a-InGaZnO$_4$ (cooling rate 3 K/ps), In atom (bonded to 6 O at 2.04 to 2.37 Å), defect-free, quenched sample 1 / LAK on r2SCAN geometries (remark: such values missed their lab check, which had only other elements; a learned potential made the glass; the sign means little, as η is near 1) / ¹¹⁵In quadrupolar coupling constant C_Q: 165 MHz